DFT results

gas-phase dissociative ionization e⁻ + IrCp(NH3) → IrCp + NH3⁺ + 2 e⁻ by r2SCAN-D4//ωB97X-D3(BJ) (remark: not checked against measurements) → thermodynamic threshold (T = 0 K) 11.54 eV
non-crystalline HfO2 with 6.7 surface OH groups per square nanometer, reaction O-H* + Hf(NMe2)4 → O-Hf(NMe2)3* + HNMe2 (Hf(NMe2)4 = tetrakis(dimethylamido)hafnium) at a full inhibitor layer of ethanol (bound by EtOH + OH* → C2H5O* + H2O; 5.9 per nm²), less one molecule per cell,, A = 1.19 nm² per cell by r2SCAN+rVV10 (remark: an unconfirmed saddle; one patch of a glass that a learned potential made) → Bader partial charge on the reacting O atom in the transition-state structure -1.36 e, Bader partial charge on the reacting H atom in the transition-state structure 0.40 e, Bader partial charge on the reacting Hf atom in the transition-state structure 2.42 e, Bader partial charge on the reacting N atom in the transition-state structure -1.15 e
bare α-Al2O3(0001), recoil ejection of O from the surface, kick 25° from the outward normal at a random open azimuth to the O atom, which has 3 O-Al bonds to the surface and lies 0.14 Å below the highest atom, 1.37 nm² cell at 0 K by r2SCAN molecular dynamics (remark: not checked against measurements; from the kinematics of one elastic head-on hit from behind, so not a sputtering threshold) → lowest helium ion kinetic energy that can impart the threshold recoil 21.4 eV, lowest neon ion kinetic energy that can impart the threshold recoil 13.9 eV, lowest argon ion kinetic energy that can impart the threshold recoil 16.8 eV, lowest krypton ion kinetic energy that can impart the threshold recoil 25.5 eV, lowest xenon ion kinetic energy that can impart the threshold recoil 35.4 eV, threshold electron energy for knock-on ejection 91.8 keV
amorphous phase of In-Ga-Zn-O with 10:1:1 cation stoichiometry, O atom (bonded to 3 In and 1 Zn at 1.95 to 2.23 Å) (the lower in coupling of 2 such), quenched structure 2, no defects by HSE06 on r2SCAN geometries (remark: such values missed their lab check; a learned potential made the glass) → ¹⁷O quadrupolar coupling constant C_Q -2.29 MHz
amorphous HfO2 on an amorphous InGa3Zn2O8 substrate, Zn atom (bonded to 4 O at 1.93 to 2.21 Å; 0.9 Å into the amorphous HfO2 from the interface) in a stack by HSE (remark: one small model of the interface) → q_Zn (IAO, ground state) 1.52 e
the gas-phase dissociative electron attachment e⁻ + RuO(OH)2 → Ru(OH)2⁻ + O by r2SCAN-D4//ωB97X-D3(BJ) (remark: not checked against measurements; a ground state's spin is unsure) → thermodynamic threshold (T = 0 K) 3.70 eV
gaseous ReF, name: rhenium monofluoride by binary-encounter-Bethe (BEB) theory on Hartree-Fock orbitals with an ωB97M-V threshold (remark: not checked against measurements; its ionization threshold is unsure; Hartree-Fock's electronic state may differ from DFT's; a ground state's spin is unsure) → total ionization cross section at an incident electron energy of 70 eV 5.96 Å², total ionization cross section at an incident electron energy of 100 eV 5.88 Å², total ionization cross section at an incident electron energy of 200 eV 4.87 Å², total ionization cross section at an incident electron energy of 500 eV 3.00 Å², total ionization cross section at an incident electron energy of 1000 eV 1.86 Å²
tetragonal (P42/nmc) Hf0.5Zr0.5O2:Cd with Cd at a cation-site fraction of 6.25% and compensating V_O at an O-site fraction of 3.12%, σ = 0, single SQS configuration, Hf15Zr15Cd2O62 by LDA (remark: not checked against measurements; the tetragonal cell is distorted, and is tetragonal only on average) → tr(ε∞)/3 5.30